- CoAl3 in Cmcm, neutral Al vacancy (13-fold site), 24-atom cell: optB88-vdW density of states N(E) averaged over approximately EF ± 0.4 eV 0.412 states/eV per atom
- Hf2 N4 Sc1 Zr1 in P2/m, V_N⁰ center (next to 3 Hf, 1 Sc and 2 Zr), 32 atoms/cell: r²SCAN+SOC density of states N(E) averaged over approximately EF ± 0.4 eV 0.273 states/eV per atom
- Nb13 W3 in Amm2, V_Nb⁰ center (site 3 of 7), 32 atoms/cell: optPBE-vdW density of states N(E) averaged over approximately EF ± 0.4 eV 1.141 states/eV per atom
- Ba4 Ca1 Zn1 in P4/mmm: DFT (PBEsol) density of states N(E) averaged over approximately EF ± 0.4 eV 1.411 states/eV per atom, Voigt–Reuss–Hill shear modulus 8.54 GPa, VRH Young's modulus 21.05 GPa, c11 29.45 GPa, c12 2.59 GPa, c13 8.79 GPa
- Ag1 Au4 Cu2 Sn5 in P3m1, V_Cu⁰ center (next to 3 Ag, 2 Au and 3 Sn), 36 atoms/cell: r²SCAN+D3(BJ) density of states N(E) averaged over approximately EF ± 0.4 eV 0.369 states/eV per atom
- Ag1 Au4 Ba2 Sb3 in P-4m2: DFT (PBEsol) density of states N(E) averaged over approximately EF ± 0.4 eV 0.323 states/eV per atom
- Hf3TaSiC in Aem2: r2SCAN meta-GGA density of states N(E) averaged over approximately EF ± 0.4 eV 0.391 states/eV per atom, Voigt–Reuss–Hill shear modulus 123.6 GPa, VRH Young's modulus 301.7 GPa, VRH Poisson's ratio 0.220, longitudinal sound velocity vl (polycrystalline) 5.126 km s⁻¹, speed of sound (shear waves, polycrystal) 3.070 km s⁻¹
- As2 Ba1 Nb1 Ni1 in I-4m2, Niᵢ⁰ center, 25 atoms/cell: DFT-LDA density of states N(E) averaged over approximately EF ± 0.4 eV 0.552 states/eV per atom
- Fe3 Ni2 Pt1 in Pmma: BEEF-vdW density of states N(E) averaged over approximately EF ± 0.4 eV 0.728 states/eV per atom, spin polarisation of the electronic states near the Fermi level -44.19 %, maximum local spin moment 2.775 μB
- Pd1 Sb1 Sr1 in P6₃/mmc: LAK density of states N(E) averaged over approximately EF ± 0.4 eV 0.712 states/eV per atom
- Ba1 Ga2 Ir1 in P6₃/mmc, Zn_Ga center, 1-in-16 replacement: optB88-vdW density of states N(E) averaged over approximately EF ± 0.4 eV 0.698 states/eV per atom
- Ba2 Cu1 Sr2 in P4/mmm, Au_Cu center, 25% Au substitution: rev-vdW-DF2 density of states N(E) averaged over approximately EF ± 0.4 eV 1.107 states/eV per atom
- tungsten diarsenide in C2/m: rev-vdW-DF2 density of states N(E) averaged over approximately EF ± 0.4 eV 0.416 states/eV per atom
- A15 tungsten, In_W center (12-fold site), 1-in-32 replacement: r2SCAN meta-GGA density of states N(E) averaged over approximately EF ± 0.4 eV 0.476 states/eV per atom
- NiCu3Ag3Zn in Amm2: WC density of states N(E) averaged over approximately EF ± 0.4 eV 0.379 states/eV per atom
- MgY2Sc in P4mm, neutral Mg interstitial, 32-atom cell: DFT (PBEsol) density of states N(E) averaged over approximately EF ± 0.4 eV 1.270 states/eV per atom
- Ge1 Ta1 V1 in Pnma: DFT (PBEsol) density of states N(E) averaged over approximately EF ± 0.4 eV 0.472 states/eV per atom, Voigt–Reuss–Hill shear modulus 107.1 GPa, VRH Young's modulus 274.6 GPa, VRH Poisson's ratio 0.282
- Ni3Bi2Se2 in C2/m, neutral Bi vacancy (site 1 of 2), 28-atom cell: DFT-LDA density of states N(E) averaged over approximately EF ± 0.4 eV 0.458 states/eV per atom
- Pd1 Pt2 Zn4 in I4/mmm, Ag_Zn center, 1-in-16 replacement: r²SCAN+SOC density of states N(E) averaged over approximately EF ± 0.4 eV 0.273 states/eV per atom
- Nb1 O4 W1 in I4₁md, V_W⁰ center, 36 atoms/cell: HSEsol density of states N(E) averaged over approximately EF ± 0.4 eV 0.191 states/eV per atom
- hexagonal titanium diboride, Pb_Ti center, 1-in-8 replacement: r²SCAN-L density of states N(E) averaged over approximately EF ± 0.4 eV 0.236 states/eV per atom
- La2 Ni1 Pd4 Sb3 in P-4m2, V_Pd⁰ center (site 2 of 3), 30 atoms/cell: r2SCAN meta-GGA density of states N(E) averaged over approximately EF ± 0.4 eV 0.779 states/eV per atom
- Co1 Ni2 Pt2 in R3m: SOGGA density of states N(E) averaged over approximately EF ± 0.4 eV 1.364 states/eV per atom, spin polarisation of the electronic states near the Fermi level -56.33 %, maximum local spin moment 1.884 μB
- MgMn2Pd5 in I4/mmm: HSE06 hybrid DFT density of states N(E) averaged over approximately EF ± 0.4 eV 0.218 states/eV per atom, maximum local spin moment 4.429 μB